Simulation summary

Sc2RuIn [P4/mmm] / AM05 / calculated E_g 0.00 eV
Al3PAsSb [C222] / PBEsol / bulk elastic modulus 69 GPa
Pt4Ti3PdSi2Ge2 [I4mm] / r2SCAN / near-Fermi-level density of states (DOS, window half-width ≈ 0.4 eV) 0.459 states/eV per atom / enthalpy of mixing ΔH_mix from the P4mm end members Pt2Pd2SiGe and Pt2Ti2SiGe 35.49 meV/atom
orthorhombic iron tetraboride, (001) face, 6.0 Å film / PBEsol / mean nearest-neighbour (NN) spacing 1.725 Å / z_max − z_min of the slab's atomic positions 4.271 Å / minimum atomic pair distance r_min 1.632 Å
Ca6Au5Cu [C2/m] / HSE06 / near-Fermi-level density of states (DOS, window half-width ≈ 0.4 eV) 0.578 states/eV per atom
Rb2ScInBr6 [R-3], neutral In self-interstitial (In_i), 30-atom cell / r2SCAN+rVV10 / net spin magnetic moment per cell 1 Bohr magnetons / maximum site-projected spin moment 0.185 Bohr magnetons
Sc5AsSe5 [C2/m] / r2SCAN+D3(BJ)-ATM+SOC / near-Fermi-level density of states (DOS, window half-width ≈ 0.4 eV) 0.335 states/eV per atom
ZrNbSn [I4/mmm] / r2SCAN / near-Fermi-level density of states (DOS, window half-width ≈ 0.2 eV) 0.523 states/eV per atom
lanthanum monosilicide, (001)-oriented slab, about 12 Å thick, with Sr for the outermost La / PBEsol / E_vac − E_F 3.07 eV
Ca2Mn2O2SSe [P1] / BEEF-vdW / maximum site-projected spin moment 4.174 Bohr magnetons
RbK2NbO4 [I-42m], (100) face, 5.9 Å film / r2SCAN / electron affinity χ 0.76 eV
silver indium telluride [Pna2_1], (010) face, 9.1 Å film / HSE06 / ionisation energy 5.74 eV
Ti4Co3IrRh4 [P2/c] / r2SCAN / volume per atom 13.4 Å3/atom
In4Ga3As7 [Cm], Hg substituting for In (site 3 of 4), 1 in 12 / r2SCAN / unit-cell parameter a 18.24 Å / cell parameter along the b axis 4.165 Å / cell length c 10.27 Å / avg. dopant–NN distance (4 neighbors) 2.620 Å / lattice volume change on a per-atom basis -0.198 %
Co3Ga3Ge [R-3m], neutral Ge antisite on the Co site (Ge_Co), 28-atom cell / r2SCAN / near-Fermi-level density of states (DOS, window half-width ≈ 0.4 eV) 0.427 states/eV per atom / spin polarization near E_F -0.41 % / net spin magnetic moment per cell 5.143 Bohr magnetons / maximum site-projected spin moment 0.685 Bohr magnetons
Pb4Sn2Mg2Te3S5 [P1] / HSE06 / mass per unit volume 5.870 g/cm^3 / mean nearest-neighbour (NN) spacing 2.680 Å / unit-cell parameter a 7.636 Å / cell parameter along the b axis 8.650 Å / cell length c 8.716 Å / average nearest-neighbor distance around Te (CN = 6) 3.157 Å
HfCrSi [Pnma], (010) face, 5.1 Å film / r2SCAN+rVV10 (remark: doubtful: the run may have ended in a false, metastable or unconverged electronic or spin state) / net spin moment 0.93 μB per atom
WP4 [C2/c] / r2SCAN / near-Fermi-level density of states (DOS, window half-width ≈ 0.2 eV) 0.084 states/eV per atom
ScInAl2N4 [P3m1], C at the N position (C_N) (site 1 of 8), 1 in 32 / PBEsol / calculated largest gap near E_F 0.598 eV / calculated HOMO-LUMO energy gap ΔE_HL 0.000 eV
zinc-blende BePo [F-43m], (110) surface, 10.3 Å film / PBEsol / ionisation energy 4.74 eV
In2GaAl3Sb6 [Pmm2], neutral Sb antisite on the Al site (Sb_Al) (site 1 of 2), 48-atom cell / DD-RSH-CAM / calculated largest gap near E_F 0.596 eV / calculated HOMO-LUMO energy gap ΔE_HL 0.596 eV
YZr3C2S2 [P3m1] / PET-MAD-S 1.6 (machine-learned potential) / formation enthalpy -1.57 eV atom⁻¹
IrCo [R-3m], (10-11) face, 9.1 Å film / LDA (remark: doubtful: the cells may differ in a second way, such as a distortion that only some of them made, so their differences needn't come from the stated change) / near-Fermi-level density of states (DOS, window half-width ≈ 0.2 eV) 1.305 states/eV per atom / spin polarization near E_F -18.05 % / maximum site-projected spin moment 1.757 Bohr magnetons
Ca6Zn5Sn [Immm] / LDA / volume per atom 22.8 Å3/atom
MoNi14Ga [P4/mmm] / r2SCAN / unit-cell parameter a 4.988 Å / cell length c 7.025 Å
Sn2Si5C [Cm], (010) surface, 5.8 Å film / LDA (remark: doubtful: it includes the strain energy of another functional's geometry) / surface energy per unit area 1.27 J/m²
TiCoAl [P-62m] / PET-OMat-S (machine-learned potential) / bulk elastic modulus 144 GPa
Pt4NiCuAl9 [Cm], neutral Al vacancy (site 1 of 9), 45-atom cell / r2SCAN+rVV10+SOC / near-Fermi-level density of states (DOS, window half-width ≈ 0.4 eV) 0.431 states/eV per atom
MgZn2S2Se [P3m1], neutral Zn vacancy (V_Zn) (site 2 of 4), 48-atom cell, from the pure elements / r2SCAN / defect formation enthalpy ΔH_f 4.48 eV
CsRbMn2Br6 [P-6m2] / r2SCAN+rVV10 (remark: not the ground state) / maximum site-projected spin moment 4.582 Bohr magnetons / enthalpy of mixing ΔH_mix from the P63/mmc end members CsMnBr3 and RbMnBr3 1.078 meV/atom
Cs2AgF4 [I4/mmm], (001) surface, 14.4 Å film / LDA / surface energy per unit area 0.20 J/m²
KLiS [P6_3/mmc] / HSE06 / calculated E_g 3.77 eV